PBE0-D3(BJ) gives gaseous WF5(SH) a minimum W-F distance from the central atom to a ligand of 1.828 Å, a longest W–F distance from central atom to ligand of 1.859 Å, an interatomic distance between the central tungsten atom and the sulfur atom of the ligand of 2.353 Å, a q(W) of the central atom, IAO of 2.25 e and a net Bader charge on the W center of 3.32 e.

PBE0-D3(BJ) predicts that gaseous WF5(NEt2) has a minimum W-F distance from the central atom to a ligand of 1.852 Å, a longest W–F distance from central atom to ligand of 1.876 Å, an interatomic distance between the central tungsten atom and the nitrogen atom of the ligand of 1.915 Å, a q(W) of the central atom, IAO of 2.31 e and a net Bader charge on the W center of 3.38 e.

ωB97X-D3(BJ) gives gaseous WF6(SMe2)⁻ (doublet, in loosely held pieces, anion of: (dimethyl sulfide)hexafluorotungsten) a minimum internuclear distance r<sub>min</sub>(W–F) of 1.870 Å and a W–S distance of 5.188 Å.

ωB97X-D3(BJ) predicts that gaseous WF5(OiPr) (name: pentafluoro(isopropoxo)tungsten) has a shortest central atom–ligand distance d(W–F) of 1.847 Å, a maximum centre-to-ligand W–F distance of 1.857 Å, a W–O distance of 1.803 Å, a min ∠F-W-F of 86 deg, a maximum bond angle θ(F-W-F) of 178 deg and a smallest F–W–O bond angle of 88 deg.

PBE0-D3(BJ) predicts that gaseous WF5(NMe2) has a minimum W-F distance from the central atom to a ligand of 1.852 Å, a longest W–F distance from central atom to ligand of 1.872 Å, an interatomic distance between the central tungsten atom and the nitrogen atom of the ligand of 1.920 Å, a q(W) of the central atom, IAO of 2.32 e and a net Bader charge on the W center of 3.38 e.

ωB97X-D3(BJ) predicts that gaseous WF4(NH2)⁻ (triplet, anion of: amidotetrafluorotungsten) has a shortest central atom–ligand distance d(W–F) of 1.919 Å, a maximum centre-to-ligand W–F distance of 2.013 Å, a W–N distance of 1.936 Å, a min ∠F-W-F of 90 deg, a maximum bond angle θ(F-W-F) of 179 deg and a smallest F–W–N bond angle of 89 deg.

PBE0-D3(BJ) predicts that gaseous [WF5]2 (remark: a ground state's spin is unsure) has a minimum W-F distance from the central atom to a ligand of 1.819 Å, a longest W–F distance from central atom to ligand of 2.088 Å, a q(W) of the central atom, IAO of 2.21 e, a net Bader charge on the W center of 3.12 e and an internuclear distance between the central atoms of 3.337 Å.